Computed values

Q: What does MACE-MPA-0 (machine-learned potential) give for AlGaPSb in P3m1, #156?
A: The lowest optical phonon at the zone centre (negative if imaginary) is 40.97 cm⁻¹.

Task: estimate the DFT-PBEsol result for Al$_2$LuYO$_6$ in P$\bar{3}$m1, #164.
Answer: lowest optical phonon at the zone centre (negative if imaginary) 96.19 cm⁻¹

Task: estimate the GFN1-xTB (tight binding) result for In$_2$PAs in P$\bar{4}$m2, #115 (+4.5% uniaxial strain along [001], other dimensions held).
Answer: lowest optical phonon at the zone centre (negative if imaginary) 47.30 cm⁻¹

Task: estimate the PET-MAD-S 1.6 (machine-learned potential) result for MgHgS2 in R3m (+3% biaxial strain in the (0001) plane).
Answer: lowest optical phonon at the zone centre (negative if imaginary) 49.12 cm⁻¹

Q: What does optB88-vdW give for L12 Ru$_3$Nb?
A: The lowest optical phonon at the zone centre (negative if imaginary) is 129.7 cm⁻¹.

Q: What does PET-OMAD-S (machine-learned potential) give for CuAu-ordered copper indium sulfide in P$\bar{4}$m2, #115 (+1% uniaxial strain along [100])?
A: The lowest optical phonon at the zone centre (negative if imaginary) is 61.05 cm⁻¹.

Q: What does PET-OMat-S (machine-learned potential) give for In2GaAlSb4 in R3m?
A: The lowest optical phonon at the zone centre (negative if imaginary) is 28.00 cm⁻¹.

Task: estimate the MACE-MPA-0 (machine-learned potential) result for Hf3TiN2 in Amm2.
Answer: lowest optical phonon at the zone centre (negative if imaginary) 39.47 cm⁻¹

Task: estimate the MACE-MPA-0 (machine-learned potential) result for Al$_2$NiCo in P4/mmm, #123 (at 4 GPa).
Answer: lowest optical phonon at the zone centre (negative if imaginary) 170.8 cm⁻¹

Task: estimate the SevenNet-l3i5 (machine-learned potential) result for an isolated sheet of zirconium disulfide (-1.5% biaxial strain in its plane).
Answer: lowest optical phonon at the zone centre (negative if imaginary) 168.3 cm⁻¹

Q: What does DFT-PBE give for MoSiC$_2$ in P6$_3$mc, #186 (+2% biaxial strain in the (0001) plane, other dimensions held)?
A: The lowest optical phonon at the zone centre (negative if imaginary) is 82.52 cm⁻¹.

Q: What does DFT-PBEsol give for AlInN$_2$ in Pmn2$_1$, #31?
A: The lowest optical phonon at the zone centre (negative if imaginary) is 99.84 cm⁻¹.

Q: What does DFT-PBEsol give for Ga$_3$InCd$_2$O$_8$ in R$\bar{3}$m, #166?
A: The lowest optical phonon at the zone centre (negative if imaginary) is 107.3 cm⁻¹ and the mean electronic relative permittivity is 4.787.

Q: What does DFT-PBEsol give for In$_2$ScYN$_4$ in Pmmm, #47?
A: The lowest optical phonon at the zone centre (negative if imaginary) is 99.30 cm⁻¹.

Task: estimate the PET-OMat-S (machine-learned potential) result for Hf$_2$PbSiO$_8$ in Pm, #6.
Answer: lowest optical phonon at the zone centre (negative if imaginary) -189.8 cm⁻¹

Q: What does DFT-PBE give for beta-lithium aluminide (+2% uniaxial strain along [001])?
A: The lowest optical phonon at the zone centre (negative if imaginary) is 256.3 cm⁻¹.

Task: estimate the DFT-PBEsol result for fluorite TiO2 in Fm-3m (remark: doubtful).
Answer: lowest optical phonon at the zone centre (negative if imaginary) 45.98 cm⁻¹

Q: What does MACE-MPA-0 (machine-learned potential) give for Ni3Ag2Cu3Pd4 in P3m1?
A: The lowest optical phonon at the zone centre (negative if imaginary) is 44.13 cm⁻¹.

Task: estimate the DFT-PBE result for BaS in P63/mmc (+2.4% uniaxial strain along [1-100]).
Answer: lowest optical phonon at the zone centre (negative if imaginary) 44.25 cm⁻¹

Q: What does DFT-r2SCAN give for Zn$_3$Mg$_2$S$_4$Se in R3m, #160 (on the lattice of Cd2Zn3S4Se)?
A: The lowest optical phonon at the zone centre (negative if imaginary) is 41.61 cm⁻¹, the mean electronic relative permittivity is 4.888 and the long-wavelength refractive index (mean over directions) is 2.211.

Task: estimate the GFN1-xTB (tight binding) result for In6P5As in P3m1.
Answer: lowest optical phonon at the zone centre (negative if imaginary) 25.56 cm⁻¹

Task: estimate the DFT (LDA) result for Cd$_2$SrSb$_2$ in P$\bar{3}$m1, #164.
Answer: lowest optical phonon at the zone centre (negative if imaginary) 48.67 cm⁻¹

Task: estimate the DFT-PBEsol result for AlB2-type ScB2 in P6/mmm (+2% uniaxial strain along [11-20], other dimensions held).
Answer: lowest optical phonon at the zone centre (negative if imaginary) 415.4 cm⁻¹

Task: estimate the PET-OMat-S+D3(BJ) (machine-learned potential) result for Y$_2$Sc$_3$N$_5$ in I4/mmm, #139.
Answer: lowest optical phonon at the zone centre (negative if imaginary) 104.6 cm⁻¹